Calculated properties

Crystal & Space group & measured & Theory & E$_f$ [eV/atom] \\
\hline
GaTi$_2$Ge$_3$ & Pmma & - & r²SCAN & -0.46 \\
Ga$_5$Pt$_3$ & I4/m & - & r²SCAN & -0.60 \\
RbH$_3$N$_4$O$_{12}$ & R3 & - & r2SCAN+rVV10 & -0.64 \\
Ca$_3$CsSiAs & P$\bar{4}$2$_1$m & - & r²SCAN & -0.75 \\
In$_4$Zr$_9$C$_6$ & P6$_3$/mmc & - & r²SCAN & -0.86 \\
Hg2In8SnSe3S13 & R3m & - & r2SCAN+rVV10 & -0.66 \\
titanium(IV) sulfide & R$\bar{3}$m & TiS2 (A (low-temperature solid), P-3m1): formation enthalpy = -407.1 kJ/mol, or -1.4064 eV/atom (298 K) & r2SCAN+rVV10 & -1.49 \\
RuTa2O6 & P42/mnm & - & r²SCAN & -2.53 \\